We ran PBE+U on CrNaSiO4 (P213) and found that its lattice constant a is 7.579 Å. When ZnCd6STe6 (Cm) ((100) plane strained biaxially by -0.5%) is calculated with DFT (PBEsol), the hole mass (harmonic mean over directions) is 0.145 m_e, the energy relative to the unstrained cell is 0.483 meV/atom and the mean in-plane stress, positive in tension is -0.379 GPa.